DFT results

a-InGaZnO4 at a low density of 4.75 g/cm³, O atom (bonded to 2 Ga and 1 Zn; 2.67 Å from the defect) at interstitial H (charge +1; as a hydroxyl; nearest metals In at 2.6 Å, In at 2.6 Å, Ga at 2.8 Å, Zn at 3.4 Å and In at 3.5 Å) | r²SCAN (remark: not checked against measurements; a learned potential made the glass; without the cell's charged background, about 0.2 eV higher per unit of positive charge; with the core hole its sign may differ) | initial-state O 1s core-level binding energy shift relative to the O average in the defect-free film 0.24 eV | initial-state O 1s core-level shift (CLS) from the same atom's binding energy in the pristine structure 0.22 eV